amorphous Ir45Ta55 with one Ir atom replaced by Pt, mean of the per-site values; PBEsol on r2SCAN geometries (remark: the same calculation in r2SCAN missed its lab check; a learned potential made the glass; only 2 sites gave a value; sites were chosen for an easy hop of the host's atom); Q − Q_self for the vacancy hop, with Ir as the self-diffusing atom (barrier difference less binding): -0.15 eV